Calculated properties

Formula & Space group & Case & Functional & Mean atomic volume [Å^3/atom] \\
\hline
Fr₅CuO₂Po & P4/mmm & [110] axis strained uniaxially by +1% & PBEsol & 39.1 \\